Simulation summary

Calculations on splitting of BH2N(CH3)2* into co-products N(CH3)2* and BH2* on the (110) face of molybdenum with optB88-vdW//rev-vdW-DF2 (remark: not checked against measurements) yield a ΔEr (each adsorbed species calculated separately) of 0.37 eV.

Calculations on H loss from cyclo[C(CH2CH3)CH2CH2CH2CH2]* to the surface, giving cyclo[C(CH2CH3)CH2CH2CH2CH]* + H*, on Ru(10-11) with RPBE//rev-vdW-DF2 (remark: not checked against measurements) yield a ΔEr (each adsorbed species calculated separately) of -0.50 eV.